Calculated properties

Cs2K3NaO2Te in P-4m2 / MS2 (remark: doubtful: it includes the strain energy of another functional's geometry) / formation energy -1.0 eV per atom
SrAl2SnO6 in R32 / PBEsol / formation energy -2.5 eV per atom
RuWO5 in I4mm / PBEsol / formation energy -1.4 eV per atom
Mg5Eu6C in R-3c / PBE+U / formation energy 0.1 eV per atom
MgZnGeO4 in Imma / MACE-MPA-0 (machine-learned potential) / formation energy -2.0 eV per atom
W2Se3Te in P3m1 / PBE (remark: doubtful: it includes the strain energy of another functional's geometry) / formation energy -0.4 eV per atom
WTi2VO8 in Pmmm / SCAN (remark: doubtful: it includes the strain energy of another functional's geometry) / formation energy -2.8 eV per atom
Ta4Si3Ge in Cmmm / LAK (remark: doubtful: it includes the strain energy of another functional's geometry) / formation energy -0.1 eV per atom